Computed values

vdW-DF2 gives SiH<sub>4</sub> on the bare TaC(100) surface (coverage 0.78 per nm², intact) a length of the shortest adsorbate-to-surface H-Ta bond of 1.98 angstrom.